Computed values

* gaseous SI2, name: sulfur diiodide: G0W0@ωB97X-D3(BJ)//ωB97X-D3(BJ) binding energy of occupied level 1 counted down from the HOMO, degenerate levels counted once 8.8 eV, binding energy of occupied level 2 counted down from the HOMO, degenerate levels counted once 9.9 eV, binding energy of occupied level 3 counted down from the HOMO, degenerate levels counted once 10.4 eV, binding energy of occupied level 4 counted down from the HOMO, degenerate levels counted once 12.2 eV, binding energy of occupied level 5 counted down from the HOMO, degenerate levels counted once 12.9 eV, binding energy of occupied level 6 counted down from the HOMO, degenerate levels counted once 13.6 eV
* Si impurity at the bcc W Σ7 (321)[-111] symmetric tilt GB, 1 solute atom per 0.94 nm²: DFT-r2SCAN (remark: not checked against measurements) ΔE_seg,FS from substitutional bulk W, solute in as-cleaved position, negative if bound -1.52 eV